{"compound": "Mn4ScTa", "space_group": "R3m", "method": "r2SCAN with spin–orbit coupling", "mL(Sc) with spins along the c direction [Bohr magnetons]": -0.008, "mL(Ta) with spins along the c direction [Bohr magnetons]": -0.019, "local orbital moment on Sc for spin quantisation along the a axis [Bohr magnetons]": -0.014, "local orbital moment on Ta for spin quantisation along the a axis [Bohr magnetons]": -0.036}
{"compound": "Y2FeRh5B2", "space_group": "P4/mbm", "method": "r2SCAN with spin–orbit coupling", "mL(Fe) with spins along the c direction [Bohr magnetons]": 0.053, "local orbital moment on Y for spin quantisation along the a axis [Bohr magnetons]": -0.004, "local orbital moment on Fe for spin quantisation along the a axis [Bohr magnetons]": 0.061}
{"compound": "Co2PdZn8", "space_group": "Immm", "method": "r2SCAN with spin–orbit coupling", "Co orbital moment for magnetization along [102] [Bohr magnetons]": 0.081}
{"compound": "MnSe4V2", "space_group": "C2/m", "method": "r2SCAN with spin–orbit coupling", "mL(Mn) with spins along the c direction [Bohr magnetons]": 0.018, "mL(V) with spins along the c direction [Bohr magnetons]": -0.016, "orbital magnetic moment of manganese with spins along the b axis [Bohr magnetons]": 0.015}
{"compound": "CrFeIr", "space_group": "P-6m2", "method": "r2SCAN with spin–orbit coupling", "mL(Fe) with spins along the c direction [Bohr magnetons]": 0.085, "local orbital moment on Cr for spin quantisation along the a axis [Bohr magnetons]": 0.019}
{"compound": "CCrFe2", "space_group": "Pnma", "method": "r2SCAN with spin–orbit coupling", "mL(Cr) with spins along the c direction [Bohr magnetons]": -0.010, "local orbital moment on Fe for spin quantisation along the a axis [Bohr magnetons]": 0.045}
{"compound": "Fe6Pt5Rh", "space_group": "Immm", "method": "r2SCAN with spin–orbit coupling", "orbital magnetic moment of rhodium with spins along the b axis [Bohr magnetons]": 0.029, "local orbital moment on Rh for spin quantisation along the a axis [Bohr magnetons]": 0.040}
{"compound": "Cr2MnRu", "space_group": "P4mm", "method": "r2SCAN with spin–orbit coupling", "mL(Mn) with spins along the c direction [Bohr magnetons]": 0.015, "mL(Ru) with spins along the c direction [Bohr magnetons]": 0.077, "local orbital moment on Mn for spin quantisation along the a axis [Bohr magnetons]": 0.014, "local orbital moment on Ru for spin quantisation along the a axis [Bohr magnetons]": 0.049}
{"compound": "CsFeH3CP2O10", "space_group": "P21/c", "method": "r2SCAN with spin–orbit coupling", "Fe orbital moment for magnetization along [0.11 0 1] [Bohr magnetons]": 0.014, "Fe orbital moment for magnetization along [1 0 0.26] [Bohr magnetons]": 0.014}
{"compound": "MnPd5Al2", "space_group": "I4/mmm", "method": "r2SCAN with spin–orbit coupling", "mL(Mn) with spins along the c direction [Bohr magnetons]": 0.014, "local orbital moment on Mn for spin quantisation along the a axis [Bohr magnetons]": 0.012}
{"compound": "MnPd4Sb", "space_group": "C2/m", "method": "r2SCAN with spin–orbit coupling", "Mn orbital moment for magnetization along [0.97 0 1] [Bohr magnetons]": 0.017, "orbital magnetic moment of manganese with spins along the b axis [Bohr magnetons]": 0.017}
{"compound": "Mn2HfSe6", "space_group": "C2/m", "method": "r2SCAN with spin–orbit coupling", "orbital magnetic moment of manganese with spins along the b axis [Bohr magnetons]": 0.029}
{"compound": "Cl6CrHgSb", "space_group": "P312", "method": "r2SCAN with spin–orbit coupling", "Cr orbital moment for magnetization along [1 0 0.70] [Bohr magnetons]": -0.017, "Cr orbital moment for magnetization along [1 0 −0.87] [Bohr magnetons]": -0.017}
{"compound": "CoFeV6", "space_group": "P4/mmm", "method": "r2SCAN with spin–orbit coupling", "mL(Fe) with spins along the c direction [Bohr magnetons]": 0.031, "mL(Co) with spins along the c direction [Bohr magnetons]": 0.020, "local orbital moment on Fe for spin quantisation along the a axis [Bohr magnetons]": 0.031, "local orbital moment on Co for spin quantisation along the a axis [Bohr magnetons]": 0.020}
{"compound": "FeGa2MnPd4", "space_group": "P4/mmm", "method": "r2SCAN with spin–orbit coupling", "mL(Mn) with spins along the c direction [Bohr magnetons]": 0.014, "mL(Fe) with spins along the c direction [Bohr magnetons]": 0.052, "local orbital moment on Mn for spin quantisation along the a axis [Bohr magnetons]": 0.014, "local orbital moment on Fe for spin quantisation along the a axis [Bohr magnetons]": 0.047}
{"compound": "FeIr8", "space_group": "I4/mmm", "method": "r2SCAN with spin–orbit coupling", "mL(Fe) with spins along the c direction [Bohr magnetons]": 0.097}
{"compound": "AlCCrY2", "space_group": "P4/mmm", "method": "r2SCAN with spin–orbit coupling", "mL(Cr) with spins along the c direction [Bohr magnetons]": -0.018}
{"compound": "Ti3CrB4", "space_group": "Pmmm", "method": "r2SCAN with spin–orbit coupling", "orbital magnetic moment of chromium with spins along the b axis [Bohr magnetons]": -0.011}
{"compound": "Fe3MnZr2", "space_group": "P63/mmc", "method": "r2SCAN with spin–orbit coupling", "mL(Zr) with spins along the c direction [Bohr magnetons]": -0.019, "mL(Mn) with spins along the c direction [Bohr magnetons]": -0.005, "mL(Fe) with spins along the c direction [Bohr magnetons]": 0.045, "local orbital moment on Zr for spin quantisation along the a axis [Bohr magnetons]": -0.023, "local orbital moment on Mn for spin quantisation along the a axis [Bohr magnetons]": 0.001, "local orbital moment on Fe for spin quantisation along the a axis [Bohr magnetons]": 0.043}
{"compound": "AsMnZr", "space_group": "Pnma", "method": "r2SCAN with spin–orbit coupling", "orbital magnetic moment of manganese with spins along the b axis [Bohr magnetons]": 0.025, "local orbital moment on Mn for spin quantisation along the a axis [Bohr magnetons]": 0.025}
{"compound": "B4Cr2Sc", "space_group": "Immm", "method": "r2SCAN with spin–orbit coupling", "Cr orbital moment for magnetization along [1 0.92 0] [Bohr magnetons]": -0.013, "mL(Cr) with spins along the c direction [Bohr magnetons]": -0.013}
{"compound": "MnFeZn2", "space_group": "Cmmm", "method": "r2SCAN with spin–orbit coupling", "orbital magnetic moment of manganese with spins along the b axis [Bohr magnetons]": 0.011, "orbital magnetic moment of iron with spins along the b axis [Bohr magnetons]": 0.049, "orbital magnetic moment of zinc with spins along the b axis [Bohr magnetons]": -0.002, "mL(Mn) with spins along the c direction [Bohr magnetons]": 0.010, "mL(Fe) with spins along the c direction [Bohr magnetons]": 0.054, "mL(Zn) with spins along the c direction [Bohr magnetons]": -0.003}
{"compound": "CaCoMnSi2", "space_group": "I-4m2", "method": "r2SCAN with spin–orbit coupling", "mL(Mn) with spins along the c direction [Bohr magnetons]": 0.017, "mL(Co) with spins along the c direction [Bohr magnetons]": 0.035, "local orbital moment on Mn for spin quantisation along the a axis [Bohr magnetons]": 0.019, "local orbital moment on Co for spin quantisation along the a axis [Bohr magnetons]": 0.022}
{"compound": "As3Mn", "space_group": "Pnma", "method": "r2SCAN with spin–orbit coupling", "local orbital moment on Mn for spin quantisation along the a axis [Bohr magnetons]": 0.018, "mL(Mn) with spins along the c direction [Bohr magnetons]": 0.017}